With r2SCAN with HSE06 band edges, we obtain for manganese substituting for beryllium (Mn(Be)) in Be2SrN2 (space group I4/mcm, No. 140) (Δμ at the growth limit of lowest defect ΔH_f) (remark: further charges may be stable) a formation energy (charge +3, Fermi level at VBM) of -0.50 eV, a formation energy (charge +2, Fermi level at VBM) of -0.87 eV and a formation energy (charge +1, Fermi level at VBM) of -0.02 eV.

Calculations on O on F's site in YAlF6 (space group Fm-3m) (in the growth that favours it most) with r2SCAN with HSE06 band edges yield a formation energy (charge +1, Fermi level at VBM) of 0.23 eV.

With r2SCAN with HSE06 band edges, we obtain for a molybdenum-on-tungsten antisite defect (Mo(W)) in MoWO6 (space group Amm2, No. 38) (Δμ at the growth limit of lowest defect ΔH_f) a formation energy (charge 0, Fermi level at VBM) of 0.04 eV.

Calculations on manganese substituting for zinc (Mn(Zn)) in ZnSr2SbP (space group P21/m, No. 11) (Δμ at the growth limit of lowest defect ΔH_f) with r2SCAN+rVV10 with HSE06 band edges yield a formation energy (charge +1, Fermi level at VBM) of 1.10 eV and a formation energy (charge 0, Fermi level at VBM) of 0.74 eV.

With r2SCAN with HSE06 band edges, we obtain for chromium substituting for magnesium (Cr(Mg)) in ZnMg2N2 (space group I4/mmm, No. 139) (in equilibrium with the host's decomposition products) (remark: further charges may be stable) a formation energy (charge +4, Fermi level at VBM) of 0.18 eV.

With r2SCAN with HSE06 band edges, we obtain for silicon substituting for nitrogen (Si(N)) in Sr2CN2Cl2 (space group C2/m, No. 12) (Δμ at the growth limit of lowest defect ΔH_f) (remark: further charges may be stable) a formation energy (charge +3, Fermi level at VBM) of -0.95 eV and a formation energy (charge +2, Fermi level at VBM) of 0.99 eV.

Calculations on nitrogen substituting for oxygen (N(O)) in NaCl-type BaO (Δμ at the growth limit of lowest defect ΔH_f) with r2SCAN with HSE06 band edges yield a formation energy (charge +3, Fermi level at VBM) of -2.36 eV and a formation energy (charge +2, Fermi level at VBM) of -1.01 eV.

Calculations on W on As's site in AuAsO4 (space group C2/c) (in equilibrium with the phases into which the crystal would decompose) with r2SCAN with HSE06 band edges yield a formation energy (charge +1, Fermi level at VBM) of -0.23 eV, a formation energy (charge 0, Fermi level at VBM) of 2.13 eV and a formation energy (charge -1, Fermi level at VBM) of 5.32 eV.

With r2SCAN with HSE06 band edges, we obtain for a hydrogen interstitial (H(i)) in BiAgF4 (space group P4/mmm, No. 123) (Δμ at the growth limit of lowest defect ΔH_f) a formation energy (charge +1, Fermi level at VBM) of -0.66 eV.

Calculations on interstitial Zn in Ca5ZnO6 (space group C2/m) (in the growth that favours it most) with r2SCAN with HSE06 band edges (remark: further charges may be stable) yield a formation energy (charge +1, Fermi level at VBM) of -0.13 eV.

Calculations on interstitial calcium (Ca(i)) in anti-Ruddlesden-Popper Ca4Sb2O (space group I4/mmm, No. 139) (Δμ at the growth limit of lowest defect ΔH_f) with r2SCAN+rVV10 with HSE06 band edges (remark: further charges may be stable) yield a formation energy (charge +2, Fermi level at VBM) of -0.49 eV and a formation energy (charge +1, Fermi level at VBM) of 1.02 eV.

With r2SCAN with HSE06 band edges, we obtain for niobium substituting for zirconium (Nb(Zr)) in ZrF4 (space group P21/c, No. 14) (Δμ at the growth limit of lowest defect ΔH_f) a formation energy (charge +1, Fermi level at VBM) of -5.28 eV, a formation energy (charge 0, Fermi level at VBM) of 0.13 eV and a formation energy (charge -1, Fermi level at VBM) of 7.18 eV.

With r2SCAN with HSE06 band edges, we obtain for Nb on Ti's site in tetragonal SrTiO3 (space group I4/mcm) (in the growth that favours it most) (remark: further charges may be stable; By its imaginary polar vibration the perfect crystal would distort at 0 K, and these numbers are for the undistorted form) a formation energy (charge +1, Fermi level at VBM) of -3.25 eV and a formation energy (charge 0, Fermi level at VBM) of 0.13 eV.

With r2SCAN with HSE06 band edges, we obtain for a tungsten interstitial (W(i)) in monoclinic ZrO2 (space group P21/c, No. 14) (Δμ at the growth limit of lowest defect ΔH_f) (remark: further charges may be stable) a formation energy (charge +6, Fermi level at VBM) of -10.14 eV, a formation energy (charge +5, Fermi level at VBM) of -8.83 eV, a formation energy (charge +4, Fermi level at VBM) of -6.78 eV, a formation energy (charge +3, Fermi level at VBM) of -4.17 eV, a formation energy (charge +2, Fermi level at VBM) of -1.09 eV and a formation energy (charge +1, Fermi level at VBM) of 2.56 eV.

With r2SCAN with HSE06 band edges, we obtain for niobium substituting for hafnium (Nb(Hf)) in Hf3GeO8 (space group P-43m, No. 215) (Δμ at the growth limit of lowest defect ΔH_f) a formation energy (charge +1, Fermi level at VBM) of -3.00 eV, a formation energy (charge 0, Fermi level at VBM) of 0.43 eV and a formation energy (charge -1, Fermi level at VBM) of 5.58 eV.

Calculations on carbon substituting for oxygen (C(O)) in Ti3Ba4O10 (space group Fmm2, No. 42) (defect on 8d at 0.24, 0, 0.27, under the growth conditions where it forms most easily) with r2SCAN with HSE06 band edges (remark: further charges may be stable) yield a formation energy (charge +4, Fermi level at VBM) of -6.68 eV, a formation energy (charge +3, Fermi level at VBM) of -3.95 eV and a formation energy (charge +1, Fermi level at VBM) of 1.34 eV.